- calcium borophosphate (CaBPO5) (P3221): r²SCAN mean electron mass 0.52 m_e
- ScMg2SbO6 (R3): HSE06 mean electron mass 0.47 m_e
- AlZn2NO2 (Cmc21): PBEsol+D3(BJ) mean electron mass 0.25 m_e
- SnGa2ZnO6 (R3): TASK mean electron mass 0.27 m_e
- C12H10P2Te2 (P1), P = 2 GPa: rVV10 mean electron mass 2.05 m_e
- InGeO3 (P-31m): HSE06 mean electron mass 0.25 m_e
- Cd2Ba2AsSbF2 (P4mm): optB88-vdW mean electron mass 0.20 m_e
- InPF6 (R-3): PBEsol mean electron mass 0.70 m_e
- Ga3AlBP5 (R3m): BEEF-vdW mean electron mass 0.21 m_e
- PbZrSn2O6 (P4mm), P = 7.5 GPa: SCAN mean electron mass 0.33 m_e
- ZnTlSbBr6 (P312), same cell size and shape as TlCdSbBr6: vdW-DF3-opt2 (remark: doubtful) mean electron mass 1.45 m_e
- Cd5S2Se2Te (P1): HSE06 mean electron mass 0.29 m_e